DFT results

Formula	Space group	Case	Theory	Remark	Result
hydroxylated α-cristobalite SiO2(101) (single silanols, 4.9 OH/nm²)	-	reaction O-SiH2(OH)* + H2O → O-SiH(OH)2* + H2 (co-reactant's ligand exchange; following O-H* + SiH2(NEt2)2 → O-SiH2(NEt2)* + HNEt2 and then O-SiH2(NEt2)* + H2O → O-SiH2(OH)* + HNEt2; the grafted Si is bonded to one O of the surface), calculated in a cell of 1.63 square nanometers	HSE06-D3(BJ)//r²SCAN+rVV10	not checked against measurements	adsorption energy before reaction (negative if bound) -0.76 eV; reaction energy (from the separated reactants to the separated products) -1.14 eV; reaction energy (from the separated reactants to the adsorbed products, before desorption) -1.22 eV; desorption energy of the gaseous product 0.08 eV
molybdenum(IV) sulfide	P6_3/mmc	polytype 2H, tensile axis [10-10], other σij = 0	r²SCAN+rVV10	-	transverse strain (along [-12-10], at 15% tensile strain) -3.1 %; transverse strain (along [-12-10], at 17.5% tensile strain) -3.5 %; transverse strain (along [-12-10], at 20% tensile strain) -3.9 %; transverse strain (along [-12-10], at 22.5% tensile strain) -4.3 %; transverse strain (along [-12-10], at 25% tensile strain) -4.6 %; transverse strain (along [-12-10], at 27.5% tensile strain) -4.8 %
tetragonal (P42/nmc) ZrO2 co-doped with 6.25 at.% Ba and 12.5 at.% Nb (cation basis)	-	zero external stress, random alloy modelled by one Zr26Nb4Ba2O64 SQS	LDA	not checked against measurements; the tetragonal cell is distorted, and is tetragonal only on average; the cell is held, and may deform if free	mean optical permittivity 5.56
tantalum metal	Im-3m	Ni randomly substituted for Ta, 3.0 defects per 100 lattice sites	PBEsol	-	typical distance from Ni to the nearest Ni 4.70 Å; typical distance from Ni to the nearest Ta 2.77 Å; typical distance from Ta to the nearest Ta 2.81 Å